DFT results

According to r2SCAN with HSE06 band edges, W on Sb's site in Sr3Ga3SbSi2O14 (P321) has a number of unpaired electrons per defect of charge +1 of 0.00, a number of unpaired electrons per defect of charge 0 of 1 and a number of unpaired electrons per defect of charge -1 of 2.